Task: estimate the RPBE on r²SCAN+rVV10 geometries result for the short-circuited NiAl(001)/wz-Ga$_{0.67}$Sc$_{0.33}$N(0001)/NiAl(001) heterostructure with each electrode terminated by its Al plane (8 cation layers, cation-ordered alloy with the minority species in zigzag chains, CsCl-structured NiAl strained into lattice match with the film, sharp-interface monodomain model) (remark: the same calculation in HSE06 missed its lab check).
Answer: φ$_{Bn}$ at the interface where P points from the electrode into the film 0.77 eV, Φ$_n$ (P pointing toward the interface) 1.71 eV, hole SBH at the interface on the tail side of the polarization vector 2.43 eV and p-type SBH (polarization into the interface) 1.49 eV

Q: What does rev-vdW-DF2//r²SCAN+rVV10 give for the reaction O-H* + In(NMe2)3 → O-In(NMe2)2* + HNMe2 (first ligand exchange) on β-phase Ga$_2$O$_3$(010) surface after hydroxylation, with areal densities of 5.8 nm⁻² for terminal OH and 5.8 nm⁻² for bridging OH (1.37 nm² surface cell) (remark: r2SCAN+rVV10 missed its lab check on barriers; a barrierless path may exist; a more strongly bound state lies off this path)?
A: The barrier height referenced to the adsorbed state is 0.24 eV.

Task: estimate the optB88-vdW//rev-vdW-DF2 result for the reaction MoCp2Cl2* → Mo(cyclo[CCHCHCHCH])CpCl2* + H* on Mo(110) precovered with 5.7 CH3 per nm² (surface cell area 1.75 nm²) (remark: the same calculation in rev-vdW-DF2 missed its lab check on clean surfaces' barriers).
Answer: transition-state energy relative to that on the clean surface, both referenced to the gas phase 1.41 eV

Q: What does RPBE on r²SCAN+rVV10 geometries give for the short-circuited TaC(111)/wz-Al$_{0.75}$Y$_{0.25}$N(0001)/TaC(111) heterostructure with each electrode terminated by its Ta plane (ferroelectric: 8 cation layers, single domain, ordering: zigzag minority-cation chains, electrodes: rock-salt TaC strained to the ferroelectric, interfaces: abrupt) (remark: not checked against measurements; the electrode is strained by up to 6.2%)?
A: The out-of-plane electric field E$_{film}$ (negative if opposed to the polarization P) is 1.5 MV/cm.